monoclinic NbWRu2Ni4Si10 (space group C2, #5) / r2SCAN meta-GGA / Nb-site bond length averaged over the 4 nearest neighbours: 2.473 Å